Simulation summary

Within DFT-r2SCAN, AlHf₄S₈ [F-43m, No. 216] is found to have a shortest Al–S distance of 2.29 Å and a shortest Hf–S distance of 2.50 Å.
AgS₂ [Pa-3, No. 205] was studied in DFT-r2SCAN, where its shortest S–S bond length equals 2.01 Å and its shortest Ag–S distance equals 2.65 Å.
Within DFT-r2SCAN, YNi₃Si₂ [P6₃/mmc, No. 194] is found to have a shortest Ni–Si distance of 2.26 Å, a shortest Ni–Ni bond length of 2.51 Å and a shortest Y–Si distance of 3.00 Å.
BaAu₂GeS₄ [C222₁, No. 20] was studied in DFT-r2SCAN, where its shortest Ge–S distance equals 2.25 Å, its shortest Au–S distance equals 2.32 Å and its shortest Ba–S distance equals 3.24 Å.
Within r2SCAN+U, Pu₂Cl₅ [C2/c, No. 15] is found to have a shortest Pu–Cl distance of 2.82 Å.
Within DFT-r2SCAN, LiSr₂IO₆ [C2/m, No. 12] is found to have a shortest I–O distance of 1.87 Å, a shortest Li–O distance of 2.10 Å and a shortest Sr–O distance of 2.58 Å.
Within DFT-r2SCAN, NbRhPd2 [I4/mmm] is found to have a shortest Nb–Rh distance of 2.72 Å and a shortest Pd–Pd bond length of 2.72 Å.
Within r2SCAN+U, Sc₂GaVO₆ [R3, No. 146] is found to have a shortest Ga–O distance of 1.94 Å, a shortest V–O distance of 1.98 Å and a shortest Sc–O distance of 2.05 Å.
CaZnSbH [P3m1] was studied in DFT-r2SCAN, where its shortest Zn–H distance equals 1.67 Å, its shortest Ca–H distance equals 2.51 Å and its shortest Zn–Sb distance equals 2.62 Å.
C₁₂H₆O₄S₄ [P2₁/c, No. 14] was studied in r2SCAN+rVV10, where its shortest C–H distance equals 1.08 Å, its shortest C–C bond length equals 1.36 Å, its shortest O–S distance equals 1.45 Å and its shortest C–S distance equals 1.71 Å.
NbAl [P2₁/m, No. 11] was studied in DFT-r2SCAN, where its shortest Nb–Al distance equals 2.71 Å.
Within DFT-r2SCAN, LaAuZn₄ [Cmcm, No. 63] is found to have a shortest Zn–Zn bond length of 2.48 Å, a shortest Au–Zn distance of 2.55 Å and a shortest La–Zn distance of 3.06 Å.
Within DFT-r2SCAN, Mg₃ZrCd₄ [P4/mmm, No. 123] is found to have a shortest Mg–Cd distance of 3.00 Å and a shortest Zr–Cd distance of 3.03 Å.
Within DFT-r2SCAN, LaPdAg₂In₄ [R-3m, No. 166] is found to have a shortest Ag–In distance of 2.79 Å, a shortest Pd–In distance of 2.85 Å and a shortest La–In distance of 3.30 Å.
Ca₃RuN₃ [P6₃/m, No. 176] was studied in DFT-r2SCAN, where its shortest Ru–N distance equals 1.87 Å and its shortest Ca–N distance equals 2.46 Å.
Nd₂MgFeO₆ [P2₁/c, No. 14] was studied in r2SCAN+U, where its shortest Fe–O distance equals 1.86 Å, its shortest Mg–O distance equals 2.00 Å and its shortest Nd–O distance equals 2.37 Å.